| Formula | Case | Theory | Remark | Average in-plane Young's modulus of the sheet [N/m] |
|---|---|---|---|---|
| BAs (boron monoarsenide) | 2D form | RPBE | - | 111.3 |
| CdI2 (cadmium diiodide) | 2D form | PBE | - | 19.98 |
| WS2 | sheet | PBEsol | - | 148.0 |
| MoSSe | 2D form | PBE | - | 115.3 |
| HgSnS2 | sheet | r2SCAN | - | 23.83 |
| GeSb2S4 | 2D form | PET-OMAD-S (machine-learned potential) | - | 63.01 |
| HfS2 (hafnium(IV) sulfide) | 2D form | PBE | - | 77.63 |
| Si4N4Cl3Br | 2D form | PBEsol | - | 231.3 |
| PbSe (lead monoselenide) | 2D form | PET-MAD-S 1.6 (machine-learned potential) | - | 41.08 |
| GaS (gallium monosulfide) | 2D form | PET-OMAD-S (machine-learned potential) | - | 78.78 |
| GeI2 (germanium(II) iodide) | 2D form | PET-OMAD-S (machine-learned potential) | - | 20.03 |
| GeSSe | 2D form | PBEsol | doubtful | 26.86 |